Computed values

- CaZn3In (I4mm), +1% biaxial strain in the (100) plane: MACE-MPA-0 (machine-learned potential) volume 21.6 Å³ per atom
- Mg4Rh2PtAu (R-3m, #166), -1% isotropic strain within the (0001) plane: PBEsol volume 15.0 Å³ per atom